First-principles data

With r2SCAN+rVV10 on rescaled PBEsol geometries, we obtain for the step along [1-12] on the (110) surface of Cu (Fm-3m) (unreconstructed, one layer high, from the vicinal (7 5 -1) surface with terraces 6.2 Å wide) (remark: this method missed its lab check) a step formation energy per period of 186 meV and a step formation energy per length of 42.5 meV/Å.

Calculations on the reaction CHCHCH* → C2H2* + CH* on Al/Rh-terminated RhAl(110) with rev-vdW-DF2 (remark: not checked against measurements) yield a reaction energy (each species adsorbed separately) of 0.15 eV.

With r2SCAN+rVV10, we obtain for tetrakis(dimethylamido)hafnium adsorbed on a full inhibitor layer of CF3COOH (bound by CF3COOH → C2O2F3* + ½ H2; 6.3 per nm²), less one molecule per cell, on clean Ru(0001) surface (1.57 nm² supercell) (remark: not checked against measurements; the adsorbed precursor is ionized, so this holds only at about one per cell) a molecular adsorption energy (negative if bound) of -0.88 eV.

Calculations on an O atom (bonded to 2 In and 2 Zn; to 2 In and 1 Zn without the defect; 3.97 Å from the defect) at an O vacancy holding two H (charge +2; as one H on metal and a hydroxyl; the missing O was bonded to 2 Ga and 1 Zn; nearest metals Ga at 1.8 Å, Zn at 1.9 Å, Ga at 2.0 Å, Ga at 3.2 Å and Ga at 3.4 Å) in a-In–Ga–Zn–O with cation ratio In:Ga:Zn = 1:1:4 with LAK on r2SCAN geometries (remark: such values missed their lab check; a learned potential made the glass) yield a quadrupole coupling C_Q of ¹⁷O of -1.87 MHz.